DFT results

Zr2CO2 (space group R-3m) was studied in HSE06, where its calculated VBM–CBM gap equals 1.63 eV.

RbKLuYO4 (space group Pmma) was studied in HSE06, where its calculated VBM–CBM gap equals 5.35 eV.